DFT-PBEsol predicts that Y2Tc3Rh (space group P63/mmc) has a compression modulus of 178 GPa.

Boltzmann equation in PET-MAD, on a structure that the potential relaxed and DFT didn't predicts that MgZnO2 (space group Pna21) (temperature: 300, grain: 20) has a mean lattice thermal conductivity κ$_L$ at 300 K (BTE, machine learning potential) of 24.85 W m⁻¹ K⁻¹, a lattice thermal conductivity (LTC) along the highest-LTC direction, MLFF-based BTE, 300 K of 27.77 W m⁻¹ K⁻¹, a Boltzmann-transport lattice thermal conductivity κ$_l$ along the poorest-conducting direction at 300 K from a machine-learned force field of 22.42 W m⁻¹ K⁻¹, an anisotropy factor κ$_{lat}$(max)/κ$_{lat}$(min) at T = 300 K from the BTE with MLIP force constants of 1.24, a κ$_L$,avg (300 K, isotopically pure, BTE, MLIP) of 26.24 W m⁻¹ K⁻¹ and an average fractional linewidth Γ/ω at T = 300 K from the phonon BTE with an ML potential of 0.86 %.

DFT-r2SCAN gives ErScNb$_2$Ru$_4$ (space group P4/mmm, tetragonal) a compression modulus of 198 GPa.

Boltzmann equation in r²SCAN+U predicts that BaCu6O4 (space group Pnna) (temperature: 300) has a mean phonon thermal conductivity κ$_{ph}$ at 300 K calculated using r2SCAN with a Hubbard U correction of 0.97 W m⁻¹ K⁻¹, a κ$_{lat}$ along the lowest-conductivity axis (T = 300 K, BTE, r²SCAN+U) of 0.81 W m⁻¹ K⁻¹, a lattice thermal conductivity anisotropy κ$_{max}$/κ$_{min}$ at 300 K (r2SCAN+U, BTE) of 1.33, a r2SCAN+U BTE mode-averaged phonon linewidth normalized by frequency at 300 K of 3.83 % and a proportion of κ$_{lat}$ due to intermode phonon tunnelling at 300 K (Boltzmann transport, r²SCAN+U) of 37.47 %.

DFT-HSE06 predicts that PbBi$_6$O$_{12}$ (space group P$\bar{1}$, triclinic) has a theoretical minimum vertical gap between the valence and conduction bands of 1.50 eV and a theoretical band gap in the presence of spin-orbit coupling of 1.41 eV.

anisotropic Eliashberg theory in r²SCAN predicts that YB (space group R-3m) has an anisotropic Migdal–Eliashberg critical temperature T$_c$ (r²SCAN, SOC-corrected where applicable) of 6.6 K.

HSE06+D3 predicts that PbSnTeSe (space group R3m, rhombohedral) has a ΔH$_f$ of -0.44 eV/atom.

r²SCAN+rVV10 predicts that Cs$_3$In$_{10}$Sb$_7$ (space group Cc, monoclinic) has a density of 5.67 g/cm^3, an energy relative to competing phases of -4 meV per atom and an atomisation energy per atom of 2.78 eV/atom.

r²SCAN+U gives ZnCo2O4 (space group Fd-3m) (temperature: 300) a c-axis lattice thermal conductivity at 300 K from the Boltzmann transport equation with r2SCAN+U of 61.52 W m⁻¹ K⁻¹.

r²SCAN, static, by perturbation theory predicts that Be$_2$(BO$_3$)(OH)·H$_2$O (space group P1, triclinic) has a maximum co-polarised NLO coefficient d in the static limit of 1.33 pm/V and a static powder d$_{eff}$ of 0.65 pm/V.

r²SCAN+U predicts that CuMg$_5$O$_6$ (space group Pmma, orthorhombic) has an average volume per atom of 9.3 Å3/atom.

DFT-r2SCAN predicts that RuBe$_3$ (space group I4/mmm, tetragonal) has a compression modulus of 189 GPa.

DFT-r2SCAN gives Li2Zr3N4 (space group R-3m) a ΔH$_f$ of -1.43 eV/atom.

DFT-r2SCAN gives MgAl$_3$ (space group P4/mmm, tetragonal) an average volume per atom of 17.4 Å3/atom.

DFT-r2SCAN predicts that Rb$_7$BaHfNb$_7$O$_{24}$ (space group R3m, rhombohedral) has an electronic dielectric constant of 4.72, a frequency of the lowest Γ-point optical mode of 87 cm⁻¹, a maximum zone-center phonon frequency with LO-TO splitting of 864 cm⁻¹ and a mean wavenumber of the polar vibrational modes of 158 cm⁻¹.

DFT-r2SCAN gives AlWO$_4$ (space group C2/m, monoclinic) a magnetic moment of 0.00 Bohr magnetons per atom.

DFT-r2SCAN predicts that ZnGa2GeN4 (space group I-42m) has an average volume per atom of 11.4 Å3/atom.

DFT-r2SCAN predicts that Mg$_2$SnAs$_2$Se (space group I$\bar{4}$m2, tetragonal) (temperature: 300) has a κ$_L$,c(300 K) from DFT (r2SCAN) + phonon BTE of 9.17 W m⁻¹ K⁻¹.

derived from displacements and Berry phases for the dielectric response (r²SCAN+U) gives Ca$_3$Fe$_7$Si$_6$O$_{24}$ (space group C2, monoclinic) a mean wavenumber of the polar vibrational modes of 107 cm⁻¹.

Boltzmann equation in r²SCAN predicts that InGaTe5 (space group I-4) (temperature: 300) has a κ$_l$,avg (300 K, phonon BTE, r2SCAN) of 2.01 W m⁻¹ K⁻¹, a smallest eigenvalue of the κ$_L$ tensor at 300 K (r2SCAN-BTE) of 1.64 W m⁻¹ K⁻¹, an anisotropy factor κ$_{lat}$(max)/κ$_{lat}$(min) at T = 300 K from the BTE with the r2SCAN meta-GGA of 1.68, a ⟨Γ/ω⟩ (phonon BTE, r2SCAN, 300 K) of 1.64 % and a fraction of the phonon thermal conductivity carried by interband tunneling at 300 K (r2SCAN BTE) of 2.34 %.

Boltzmann equation in r²SCAN predicts that ZnCoS2 (space group I-42d) (temperature: 300) (remark: without scattering by spins) has a Tr(κ$_L$)/3 (r2SCAN, T = 300 K) of 35.6 W m⁻¹ K⁻¹, a smallest eigenvalue of the κ$_L$ tensor at 300 K (r2SCAN-BTE) of 35.06 W m⁻¹ K⁻¹ and an anisotropy factor κ$_{lat}$(max)/κ$_{lat}$(min) at T = 300 K from the BTE with the r2SCAN meta-GGA of 1.04.

r²SCAN, of the electrons alone, at long wavelengths gives Li4LuSc3C2O4 (space group R-3m) an optical anisotropy Δn of 1.017 and an optical index n of 2.854.

r²SCAN+rVV10 predicts that a (152)-oriented Ga$_2$GeAs$_2$ surface (space group Imm2, orthorhombic) has a specific surface energy of 0.93 J/m².

r²SCAN+rVV10 predicts that PbSnS$_2$ (space group Pmc2$_1$, orthorhombic) has a density of 6.42 g/cm^3, an energy relative to competing phases of -2 meV per atom and an atomisation energy per atom of 3.78 eV/atom. Experiment gives PbSnS2 (teallite, Pnma) a density of 6.36 g/cm³.

r²SCAN+rVV10 gives a (010)-oriented KSrLaTe$_7$ surface (space group Cmcm, orthorhombic) a specific surface energy of 0.17 J/m².

r²SCAN+U predicts that Na$_2$Cu$_3$(SeO$_3$)$_4$ (space group P$\bar{1}$, triclinic) has a rigidity modulus of 12 GPa and a modulus of elasticity of 31 GPa.

r²SCANh gives CdGaAlSiAs$_4$ (space group P222$_1$, orthorhombic) an average volume per atom of 23.3 Å3/atom.

DFT-r2SCAN predicts that CoNiP$_4$ (space group C2/m, monoclinic) (without spin polarization) has an average volume per atom of 13.4 Å3/atom.

DFT-HSE06 gives Zr$_2$Ta$_2$O$_9$ (space group Cmmm, orthorhombic) a theoretical band gap of 3.99 eV.

r²SCAN+U, with HSE06's ε∞ gives LaGdCuTiO$_6$ (space group Pc, monoclinic) a maximum zone-center phonon frequency with LO-TO splitting of 748 cm⁻¹ and a maximum principal refractive index n$_{max}$ of 2.25.

DFT-r2SCAN gives a (101)-oriented Ca$_2$ReC$_2$ surface (space group Pnma, orthorhombic) a specific surface energy of 1.16 J/m².

vdW-DF-cx predicts that TlNbI$_3$BrCl$_2$ (space group P1, triclinic) has a ΔH$_f$ of -0.81 eV/atom.